Q: What does r2SCAN give for Al impurity at the Sigma 11 (113) symmetric tilt boundary about [1-10] in fcc Rh (substitutional at a Rh site 2.3 Å from the GB plane, one solute per 0.84 nm²) (remark: this method missed its lab check)?
A: The energy change on moving the solute from a substitutional site in bulk Rh to the segregation site is 0.06 eV.